Computed values

Q: What does RPBE give for a 2D sheet of VS₂ (vanadium disulfide) (at the lattice parameters of TaS₂)?
A: The maximum site-projected spin moment is 0.943 Bohr magnetons.

Q: What does r²SCAN give for trigonal ordered Sn₀.₂Si₀.₈C (space group No. 156) (+1.12% shear, axes [11̄00] and [112̄0]) (remark: doubtful)?
A: The conduction-band effective mass is 0.33 m_e.

Task: estimate the PET-OMat-S+D3(BJ) (machine-learned potential) result for CdInAlO4 (space group R3m) (+4.5% shear strain between [11-20] and [0001]).
Answer: strain energy 1.865 meV per atom and tangential stress 1.021 GPa

Q: What does GGA-PBE give for trigonal Cd₃SeTe₂ (space group No. 156) (+1% uniaxial deformation along [11̄00])?
A: The strain energy is 0.339 meV per atom and the applied uniaxial stress (σ > 0 for tension) is 0.384 GPa.